Ga-site Ca adjacent to Ga-site Mn in wurtzite gallium nitride (space group P6₃mc) (charge +1, spin 1, about Cs symmetry, nucleus: Ga with 4 N at 1.93 to 2.07 Å, 3.17 Å from the atom with the most spin) was studied in HSE06 (remark: the isotropic part lacks core polarization), where its smallest-magnitude principal value of the ⁶⁹Ga hyperfine tensor equals 22.1 MHz, its ⁶⁹Ga principal hyperfine coupling constant (second largest in magnitude) equals 22.4 MHz and its largest-magnitude principal value of the ⁶⁹Ga hyperfine tensor equals 26.8 MHz. Ga-site Ca adjacent to O-site N in beta-gallium oxide (charge +3, spin 1/2, on the O site with 3 Ga at a mean 1.91 Å and the Ga site with 6 O at a mean 2.00 Å, about C1 symmetry, nucleus: Ga with 3 O at 1.78 to 1.79 Å and 1 N at 2.24 Å, 2.24 Å from the atom with the most spin) was studied in HSE06 (remark: the isotropic part lacks core polarization), where its smallest-magnitude principal value of the ⁶⁹Ga hyperfine tensor equals -20.1 MHz, its ⁶⁹Ga principal hyperfine coupling constant (second largest in magnitude) equals -28.9 MHz and its largest-magnitude principal value of the ⁶⁹Ga hyperfine tensor equals -30.6 MHz. As-site Si adjacent to an As vacancy in zincblende gallium arsenide (charge -1, spin 1/2, about C1 symmetry, nucleus: Ga with 4 As at 2.45 to 2.46 Å, 4.13 Å from the atom with the most spin) was studied in HSE06 (remark: this charge is never the stable one; the isotropic part lacks core polarization), where its smallest-magnitude principal value of the ⁶⁹Ga hyperfine tensor equals 141 MHz, its ⁶⁹Ga principal hyperfine coupling constant (second largest in magnitude) equals 143 MHz and its largest-magnitude principal value of the ⁶⁹Ga hyperfine tensor equals 160 MHz. Within HSE06, Sn on P's site in zinc-blende GaP (space group F-43m) (charge +1, spin 1, about C3v symmetry, nucleus: Ga with 4 P at 2.35 to 2.38 Å, 5.98 Å from the atom with the most spin, mean of 6 alike) (remark: the ground state is unsure; the isotropic part lacks core polarization) is found to have a smallest-magnitude principal value of the ⁶⁹Ga hyperfine tensor of 0.73 MHz, a ⁶⁹Ga principal hyperfine coupling constant (second largest in magnitude) of 1.04 MHz and a largest-magnitude principal value of the ⁶⁹Ga hyperfine tensor of 10.9 MHz.